- InGaNAs (space group P3m1, #156), (11-20) facet, 7.5 Å thick film: r2SCAN meta-GGA electron affinity 4.5 eV
- InGa<sub>2</sub>As<sub>3</sub> (space group P3m1, #156), (11-20) facet, 4.1 Å thick film: optB88-vdW E<sub>vac</sub> − E<sub>VBM</sub> 5.2 eV
- Sr<sub>3</sub>Zr<sub>3</sub>Mg<sub>2</sub> (space group P-4m2, #115), neutral Mg vacancy defect (Vac<sub>Mg</sub>) (8-fold site), supercell size: 32 atoms: DFT (PBE) average outward displacement of the defect's nearest neighbors -0.129 Å, largest displacement of a host atom 0.776 Å
- PbCdSeTe (space group R3m, #160), neutral Cd vacancy defect (Vac<sub>Cd</sub>), relative to the pure elements, supercell of 28 atoms: r2SCAN meta-GGA (remark: doubtful) E<sub>f</sub> 1.9 eV